RPBE//rev-vdW-DF2 run on Mo(CO)(NO)(a) → Mo(NO)(a) + CO(a) on the molybdenum (110) surface finished: activation barrier relative to the adsorbed reactant = 1.14 eV
optB88-vdW//rev-vdW-DF2 run on reaction RuO(MeCp)* → RuO* + (MeCp)* on Ru(0001) (remark: the same calculation in rev-vdW-DF2 missed its lab check; DFT didn't follow the whole path) finished: activation barrier relative to the adsorbed reactant = 1.23 eV
optB88-vdW//rev-vdW-DF2 run on splitting of SiH3OC(CH3)(CHC(CH3)(O))* on Ir(211) into co-product adsorbates acetylacetonate (acac*) and SiH3*, acac: acetylacetonate (remark: the same calculation in rev-vdW-DF2 missed its lab check; a lower, chelated state may have been missed; the path may rise further; the barrier may be far too high, as the path may not begin at the reactant's lowest pose; it probably has a faster way to split; only an estimate, as no saddle converged; a reactant or product has no intact minimum; further bonds break past the saddle) finished: activation barrier relative to the adsorbed reactant = 0.31 eV
rev-vdW-DF2 run on cyclo[C(CHCH)CCHCHCH]* + * → cyclo[C(CCH)CCHCHCH]* + H* over Rh(211) (remark: this method missed its lab check) finished: activation barrier relative to the adsorbed reactant = 0.47 eV
RPBE//rev-vdW-DF2 run on the reaction SiF3* → SiF2* + F* on Si-terminated tetragonal MoSi2(112) finished: activation barrier relative to the adsorbed reactant = 0.65 eV